DFT results

HSE06 predicts that vanadium on the Sr site in cubic STO has a d_min(V–O), q = 0 of 2.02 angstrom and a distance of the V atom from the lattice site, charge 0 of 0.91 angstrom.